Ti₄W₄C₅ in R3m, rhombohedral, vanadium atom occupying a Ti lattice site (3-fold site), 1/8 substitution
functional: DFT (r2SCAN)
substitution energy: 0.82 eV